DFT results

At the r2SCAN+rVV10 level, monoclinic Cu2CdIn2Se5 (Cm, #8) shows a Cu root mean square displacement (1D RMSD) at 0 K of 0.056 Å, a Cd root mean square displacement (1D RMSD) at 0 K of 0.048 Å, an In root mean square displacement (1D RMSD) at 0 K of 0.043 Å and a Se root mean square displacement (1D RMSD) at 0 K of 0.045 Å. At the DFT (r2SCAN) level, cubic Laves phase LaOs2 shows an electric field gradient (EFG) Vzz at osmium nuclei of -24.9 ×10²¹ V/m², an EFG asymmetry parameter η at the Os site of 0.00, an absolute value of the nuclear quadrupole coupling constant of osmium of 517 MHz and an Os NQR frequency ν_NQR (highest line) of 258 MHz. At the r2SCAN with HSE06 band edges level, a substitutional Al impurity at the Zn site in ZnO (in the growth that favours it most) (remark: further charges may be stable) shows a defect formation energy of the 0 charge state for EF at the valence band edge of 0.22 eV. At the r2SCAN+rVV10 level, orthorhombic CsAuPaS3 (Cmcm, #63) shows an electric field gradient (EFG) Vzz at gold nuclei of -19.4 ×10²¹ V/m² and an EFG asymmetry parameter η at the Au site of 0.24.